Calculated properties

formula	case	functional	remark	binding energy (positive if bound) relative to 2 separate atoms of interstitial H 6.2 Å into the orthorhombic Hf0.5Zr0.5O2 (Fermi level at the CBM of orthorhombic Hf0.5Zr0.5O2) [eV]
O vacancy with 2 H atoms added near the interface between orthorhombic Hf$_{0.5}$Zr$_{0.5}$O$_2$(100) and amorphous SiO$_2$	3.0 Å from interface 1, on the orthorhombic Hf$_{0.5}$Zr$_{0.5}$O$_2$ side	DFT-r2SCAN	one site in one model; not checked against measurements	0.29